## Ce<sub>2</sub>ZrO<sub>6</sub> in C2/c
HSE06 results
calculated band gap: 3.6 eV